First-principles data

OH-terminated amorphous SiO2 (4.1 OH nm⁻²), reaction O-H* + RuCp2 → O-Ru(C5H5)* + CpH (RuCp2 = bis(cyclopentadienyl)ruthenium) at a full inhibitor layer of trimethoxy(propyl)silane (bound by Si(nPr)(OMe)3 + H* → SiC5H13O2* + CH4O; 2.8 per nm²), slab cell with a surface area of 1.45 nm²
functional: ωB97M-V//r2SCAN+rVV10
remark: not checked against measurements; from a constrained structure, not a true saddle; one patch of a glass that a learned potential made; the slab has a lower form
energy of the transition state with respect to the separated reactants: 5.01 eV
surface reaction barrier starting from the adsorbed state: 5.58 eV
inhibitor-induced shift in transition-state energy (inhibited minus uninhibited surface, each at its best site): 4.20 eV